Simulation summary

Compound, Symmetry, Functional, Remark, Result
SnAsBr, No. 88, r²SCAN+rVV10, -, calculated density 4.83 g/cc; energy above the lowest-energy combination of other phases 97 meV per atom; crystal binding energy relative to isolated atoms 3.02 eV per atom
ZrTiFeNiSb2, No. 160, r²SCAN+rVV10, -, calculated density 7.76 g/cc; energy above the lowest-energy combination of other phases 1 meV per atom; crystal binding energy relative to isolated atoms 5.02 eV per atom
Ta5Ge3B, P63/mcm, DFT-r2SCAN, -, net magnetic moment μ 0.00 μB/atom
NaHoGe2Te4, No. 11, r²SCAN+rVV10, 4f levels left out, calculated energy gap 0.94 eV